First-principles data

Within r2SCAN+rVV10, Na2ZrSn2O7 in P-1 is found to have a net moment of 0.0 μB per atom.

Within DFT (r2SCAN), orthorhombic Y2OS2 in No. 62 is found to have a net moment of 0.0 μB per atom.

tetragonal BaNd2Sc2O7 in No. 136 was studied in DFT (r2SCAN) (remark: 4f moments left out), where its net moment equals 0.0 μB per atom.

Within DFT (r2SCAN), monoclinic La3O3(O2)2 in No. 11 (remark: the magnetic order is undecided) is found to have a net moment of 0.1 μB per atom.